| Compound | Symmetry | Method | Result |
|---|---|---|---|
| RaCaSe₂ | No. 166 | HSE06 hybrid DFT | density 5.404 g/cm³; nearest-neighbor distance averaged over all atoms 3.130 Å; a 4.502 Å; c lattice constant 22.27 Å; mean Ca-site bond distance (CN = 6) 3.061 Å |
| ordered Si₀.₂₅Ge₀.₇₅ | No. 44 | r2SCAN meta-GGA | density 4.635 g/cm³; nearest-neighbor distance averaged over all atoms 2.402 Å; a 3.949 Å; b-axis length 13.05 Å; c lattice constant 6.838 Å; mean separation ⟨d⟩ between silicon and its 4 closest neighbors 2.405 Å |